Computed values

| Compound | System | Theory | Remark | Adsorption energy per H2O relative to the bare film (negative if favorable) [eV] |
|---|---|---|---|---|
| free-standing HfO2 slab (parent phase: antipolar orthorhombic Pbca, orientation: (100), cation layers: 6) | 2 adsorbed H2O per face per 26 Å² surface unit cell, indices based on a 10.0 × 5.2 × 5.0 Å unit cell | r2SCAN+rVV10 | this method missed its lab check; the bare film is only metastable | -2.016 |